DFT results

| formula | space group | theory | result |
|---|---|---|---|
| SrZn2Bi2 | I4/mmm | r2SCAN+rVV10 | interband ε<sub>2</sub> at 3 eV 15; interband ε<sub>2</sub> at 5 eV 5.4 |
| monoclinic GeInLaS<sub>4</sub> | P2<sub>1</sub>, #4 | r2SCAN+rVV10 shifted to the HSE06 gap | calculated excess of the optical onset over the energy gap 0.48 eV; direct absorption onset at α = 10 μm⁻¹ 2.96 eV; coefficient of direct absorption for 589 nm light 0.00 per μm; ideal solar cell efficiency for a 0.5 μm thick absorber with direct absorption only 9.1 % |
| triclinic C<sub>30</sub>H<sub>18</sub>N<sub>4</sub> | P-1, #2 | r2SCAN+rVV10 | nearest-neighbour bond length d(C–H) 1.08 Å; nearest-neighbour bond length d(C–N) 1.16 Å; C–C nearest-neighbor distance 1.36 Å |
| rhombohedral CaMgPd<sub>4</sub>Sn<sub>2</sub> | R-3m, #166 | DFT-r2SCAN | Pd 4d orbital occupancy per atom 9.5; normalized first moment of the occupied Pd 4d projected density of states about E<sub>F</sub> -3.22 eV; Sn 5s orbital occupancy per atom 1.5; normalized first moment of the occupied Sn 5s projected density of states about E<sub>F</sub> -7.94 eV; Sn 5p orbital occupancy per atom 3.1; normalized first moment of the occupied Sn 5p projected density of states about E<sub>F</sub> -3.29 eV |